| Crystal | Space group | System | Theory | Cell parameter along the c axis [angstrom] | Density [g/cm³] | ⟨dNN⟩ [angstrom] | Shortest C nearest-neighbour distance [angstrom] | Longest C bond length in the first coordination shell [angstrom] | Mean transverse strain ε_trans [%] | experimental value |
|---|---|---|---|---|---|---|---|---|---|---|
| GaMo2C MAX phase | P6_3/mmc | -2% [1-100] uniaxial strain | r²SCAN | 13.24 | 8.666 | 2.262 | 2.101 | 2.117 | 0.548 | unstrained GaMo2C (MAX phase, P63/mmc): a = 3.01, c = 13.18 Å; unstrained GaMo2C (P63/mmc): density 8.79 g/cm³ (theoretical density from lattice parameters) |